{"formula": "hexagonal lanthanum oxide", "case": "N–Ge defect pair (N_{O}–Ge_{La}), charge +1, spin 1/2, on the O site with 4 La at a mean 2.39 Å, about C1 symmetry, nucleus: Ge with 3 O at 1.78 to 1.82 Å and 1 N at 1.83 Å, part of the defect, 1.83 Å from the atom with the most spin", "xc": "r2SCAN on HSE06 geometries", "remark": "this charge is never the stable one", "⁷³Ge quadrupolar coupling constant [MHz]": -39.0, "net spin within the atom's Voronoi cell [electrons]": -0.001}
{"formula": "α-quartz germanium dioxide", "case": "P–Al defect pair (P_{Ge}–Al_{Ge}), charge +1, spin 1/2, about C1 symmetry, nucleus: Ge with 4 O at 1.73 to 1.75 Å, 3.99 Å from the atom with the most spin", "xc": "r2SCAN on HSE06 geometries", "remark": "HSE06, which gave the structure, may spread the hole too far", "⁷³Ge quadrupolar coupling constant [MHz]": 12.0, "net spin within the atom's Voronoi cell [electrons]": -0.002}
{"formula": "alpha-quartz SiO2", "sg": "P3221", "case": "Ga on Si's site next to Ge on Si's site, charge +1, spin 1, about C1 symmetry, nucleus: Ge with 4 O at 1.70 to 1.83 Å, part of the defect, 1.83 Å from the atom with the most spin", "xc": "DD-PBE0 on HSE06 geometries", "⁷³Ge quadrupolar coupling constant [MHz]": -60.5, "net spin within the atom's Voronoi cell [electrons]": -0.010}
{"formula": "corundum (alumina)", "case": "Ge–F defect pair (Ge_{Al}–F_{O}), charge -1, spin 1/2, about C1 symmetry, nucleus: Ge with 2 O at 1.94 to 1.95 Å, part of the defect and with the most spin", "xc": "PBEsol on HSE06 geometries", "remark": "this charge is never the stable one", "⁷³Ge quadrupolar coupling constant [MHz]": 129, "net spin within the atom's Voronoi cell [electrons]": 0.517}
{"formula": "β-Si3N4", "sg": "P63/m", "case": "C on Si's site next to Ge on Si's site, charge +1, spin 1/2, about C1 symmetry, nucleus: Ge with 4 N at 1.80 to 1.90 Å, part of the defect, 3.34 Å from the atom with the most spin", "xc": "DD-PBE0 on HSE06 geometries", "⁷³Ge quadrupolar coupling constant [MHz]": -26.6, "net spin within the atom's Voronoi cell [electrons]": -0.001}